formula, symmetry, method, result
Mo5W6Sc, Immm, r2SCAN, mean Bader basin volume (Sc) 9.5 Å³; mean Bader basin volume (W) 17.5 Å³; mean Bader basin volume (Mo) 15.4 Å³
C13H8AgF3N4O3S2, P-1, r²SCAN+rVV10, mean Bader basin volume (Ag) 22.2 Å³; mean Bader basin volume (C) 9.3 Å³; mean Bader basin volume (O) 18.0 Å³; mean Bader basin volume (N) 13.4 Å³; mean Bader basin volume (H) 5.7 Å³; mean Bader basin volume (S) 13.9 Å³
Fe5Ti3B2, P4/mbm, r2SCAN, mean Bader basin volume (Ti) 9.3 Å³; mean Bader basin volume (Fe) 12.8 Å³; mean Bader basin volume (B) 8.6 Å³
Na[B(OH)3][B3O3F2(OH)2], P-1, r2SCAN, mean Bader basin volume (Na) 8.5 Å³; mean Bader basin volume (H) 1.6 Å³; mean Bader basin volume (B) 1.5 Å³; mean Bader basin volume (O) 18.1 Å³; mean Bader basin volume (F) 15.7 Å³